The reaction Mo(PhEt)(PhEt·H)* + H2 → MoH(PhEt)(PhEt·H)* + H* (with that H on an atom that held the fragment) on amorphous SiO2 with 4.1 OH per nm², carrying the product of O-H* + Mo(PhEt)2 → O-Mo(PhEt)(PhEt·H)* (1.45 nm² surface unit cell, gas-phase pressure of 10 Pa) was studied in transition-state theory on r2SCAN+rVV10 (remark: not checked against measurements; a lower path may exist; a structure isn't fully relaxed; one patch of a glass that a learned potential made; the precursor's own reaction is doubtful; the saddle covers only part of the step; the slab has a lower form), where its activation energy of the reaction from the adsorbed state, from the local Arrhenius slope at 250 °C equals 1.08 eV, its log10 of the pre-exponential factor for the reaction from the adsorbed state in s⁻¹ at 250 °C equals 11.3, its decadic logarithm of the rate coefficient in s⁻¹ for reaction out of the adsorbed state at 250 °C equals 0.9 and its log10 of the forward turnover frequency in s⁻¹ at 250 °C, neglecting the reverse reaction equals -6.8.
Within transition-state theory on optB88-vdW//r2SCAN+rVV10, the reaction [C2H3O2]* + Mo(NtBu)2(NMe2)2 → NMe2* + [C2H3O2]Mo(NtBu)2(NMe2)* (Mo(NtBu)2(NMe2)2 = bis(tert-butylimido)bis(dimethylamido)molybdenum) at a full inhibitor layer of acetic acid (bound by AcOH → C2H3O2* + ½ H2; 5.6 per nm²), less one molecule per cell, on clean (100)-oriented TiN surface (1.78 nm² surface unit cell, gas-phase pressure of 10 Pa) (remark: not checked against measurements; other bonds change too; with estimated vibrations) is found to have an activation energy of the reaction from the adsorbed state, from the local Arrhenius slope at 250 °C of 2.11 eV, a decadic logarithm of the rate coefficient in s⁻¹ for reaction out of the adsorbed state at 250 °C of -11.7, a log10 of the rate constant of the reverse reaction in s⁻¹ at 250 °C of 0.3 and a log10 of the forward turnover frequency in s⁻¹ at 250 °C, neglecting the reverse reaction of -15.0.
Within transition-state theory on ωB97M-V//r2SCAN+rVV10, the reaction W(CO)6 → W(CO)5* + CO at a full inhibitor layer of (dimethylamino)trimethylsilane (bound by SiMe3(NMe2) + H* → SiC3H9* + C2H7N; 2.7 per nm²) on amorphous Al2O3 with 7.2 OH per nm² (1.11 nm² cell, gas at 10 Pa) (remark: not checked against measurements; one patch of a glass that a learned potential made; the slab has a lower form; with estimated vibrations) is found to have an activation energy of the reaction from the adsorbed state, from the local Arrhenius slope at 250 °C of 2.79 eV, a decadic logarithm of the rate coefficient in s⁻¹ for reaction out of the adsorbed state at 250 °C of -14.7, a log10 of the rate constant of the reverse reaction in s⁻¹ at 250 °C of 8.6 and a log10 of the reaction probability per surface collision at 250 °C of -25.8.
Within transition-state theory on r2SCAN+rVV10, the reaction HfCl4 → HfCl3* + Cl* at a full inhibitor layer of (dimethylamino)trimethylsilane (bound by SiMe3(NMe2) → SiC5H14N* + ½ H2; 2.0 per nm²), less one molecule per cell, on W (110), bare (1.48 nm² surface unit cell, gas-phase pressure of 10 Pa) (remark: not checked against measurements; with estimated vibrations) is found to have an activation energy of the reaction from the adsorbed state, from the local Arrhenius slope at 250 °C of 0.32 eV, a log10 of the pre-exponential factor for the reaction from the adsorbed state in s⁻¹ at 250 °C of 13.1, a decadic logarithm of the rate coefficient in s⁻¹ for reaction out of the adsorbed state at 250 °C of 10.0, a log10 of the rate constant of the reverse reaction in s⁻¹ at 250 °C of 11.9 and a log10 of the forward turnover frequency in s⁻¹ at 250 °C, neglecting the reverse reaction of 4.1.
Within transition-state theory on HSE06-D3(BJ)//r2SCAN+rVV10, the reaction Mo(CO)6 → Mo(CO)5* + CO at a full inhibitor layer of benzenethiol (bound by PhSH + NH2* → C6H5S* + NH3; 3.4 per nm²), less one molecule per cell, on amorphous Si3N4 with 4.3 NH2 and 4.3 NH per nm² (1.16 nm² cell, gas at 10 Pa) (remark: not checked against measurements; an unconfirmed saddle; its edge-sharing tetrahedra may be unusually reactive; one patch of a glass that a learned potential made; the slab has a lower form; with estimated vibrations) is found to have an activation energy of the reaction from the adsorbed state, from the local Arrhenius slope at 250 °C of 1.44 eV, a decadic logarithm of the rate coefficient in s⁻¹ for reaction out of the adsorbed state at 250 °C of -2.1, a log10 of the rate constant of the reverse reaction in s⁻¹ at 250 °C of 3.0 and a log10 of the reaction probability per surface collision at 250 °C of -14.2.
The reaction [C4H10O3P]H* + Hf(MeCp)2Me(OMe) → [C4H10O3P]Hf(MeCp)2(OMe)* + CH4 (Hf(MeCp)2Me(OMe) = methoxo(methyl)bis(methylcyclopentadienyl)hafnium) at a full inhibitor layer of butylphosphonic acid (bound by BuPO3H2 + OH* → PC4H10O3* + H2O; 3.3 per nm²) on a-HfO$_2$ (6.7 OH/nm²) (1.19 nm² surface unit cell, gas-phase pressure of 10 Pa) was studied in transition-state theory on r2SCAN+rVV10 (remark: not checked against measurements; one patch of a glass that a learned potential made; with estimated vibrations), where its activation energy of the reaction from the adsorbed state, from the local Arrhenius slope at 250 °C equals 0.93 eV, its log10 of the pre-exponential factor for the reaction from the adsorbed state in s⁻¹ at 250 °C equals 12.3, its decadic logarithm of the rate coefficient in s⁻¹ for reaction out of the adsorbed state at 250 °C equals 3.3 and its log10 of the reaction probability per surface collision at 250 °C equals -7.7.
The reaction [C4H9S]* + HfCpCl3 → Cl* + [C4H9S]Hf(C5H5)Cl2 (HfCpCl3 = trichloro(cyclopentadienyl)hafnium) at a full inhibitor layer of butanethiol (bound by BuSH → C4H9S* + ½ H2; 6.1 per nm²) on Cu (111), bare (1.48 nm² surface unit cell, gas-phase pressure of 10 Pa) was studied in transition-state theory on r2SCAN+rVV10 (remark: not checked against measurements; a surface atom is drawn up, over an unknown barrier; an inhibitor lifts off the surface, over an unknown barrier; from a constrained structure, not a true saddle; with estimated vibrations), where its activation energy of the reaction from the adsorbed state, from the local Arrhenius slope at 250 °C equals 3.41 eV, its log10 of the pre-exponential factor for the reaction from the adsorbed state in s⁻¹ at 250 °C equals 12.7, its decadic logarithm of the rate coefficient in s⁻¹ for reaction out of the adsorbed state at 250 °C equals -20.1 and its log10 of the reaction probability per surface collision at 250 °C equals -35.5.
Within transition-state theory on r2SCAN+rVV10, the reaction HfCl4 → HfCl3* + Cl* at a full inhibitor layer of butanoic acid (bound by nPrCOOH → C4H7O2* + ½ H2; 6.3 per nm²), less one molecule per cell, on Ru (0001), bare (1.57 nm² surface unit cell, gas-phase pressure of 10 Pa) (remark: not checked against measurements; from a constrained structure, not a true saddle; the inhibitors move aside, over an unknown barrier; the top may be a constrained point on the way into the layer; with estimated vibrations) is found to have an activation energy of the reaction from the adsorbed state, from the local Arrhenius slope at 250 °C of 0.71 eV, a log10 of the pre-exponential factor for the reaction from the adsorbed state in s⁻¹ at 250 °C of 12.1, a decadic logarithm of the rate coefficient in s⁻¹ for reaction out of the adsorbed state at 250 °C of 5.2 and a log10 of the reaction probability per surface collision at 250 °C of -9.0.